DFT results

compound & case & functional & remark & log10 of the probability of reaction per impinging gas molecule at 300 °C, provided the layer does not block it \\
\hline
CH$_{3}$CH(CH$_{3}$)OH(ad) → CH$_{3}$CH(CH$_{2}$)OH(ad) + H(ad) on Cp/Ru(0001) (Cp precoverage 1.9 × 10¹⁴ cm⁻²) & 1.59 nm² cell & harmonic transition-state theory on r2SCAN+rVV10//rev-vdW-DF2 & the same calculation in rev-vdW-DF2 missed its lab check on clean surfaces' barriers; any barrier to entering the layer is left out; may be too fast, as any rise to the separated fragments isn't counted & -1.9 \\